First-principles data

According to r²SCAN, Ba3GeO5 (P-43m) (remark: signs depend on the cell's orientation) has a linear electrooptic coefficient r41 (ionic term) of -3.49 pm/V. At the r²SCAN level, BeZnSi2P4 (I-4) (remark: signs depend on the cell's orientation) shows a linear electrooptic coefficient r63 (ionic term) of -0.20 pm/V, a linear electrooptic coefficient r41 (ionic term) of -0.19 pm/V, a linear electrooptic coefficient r51 (ionic term) of -0.01 pm/V and a linear electrooptic coefficient r13 (ionic term) of -0.04 pm/V.